r²SCAN+rVV10 predicts that the reaction C=C + H2O → C(OH)-CH of one molecule with one C=C bond in a-C:H with a hydrogen content of 36 at.% (simulation cell C96H54) (at one 1.33 Å bond picked as typical, with the attacked C bonded to 3 C, and the double bond's other C to 3 C at angles of 108° and 125° to the bond, in the product) (remark: the glass is a bond-switching model) has a Bader atomic charge Q of the attacked carbon centre of 0.49 e, a Bader charge of the double bond's other C of 0.00 e, a Bader charge of the oxygen from the molecule of -1.12 e and a q_Bader(transferred H) of 0.04 e.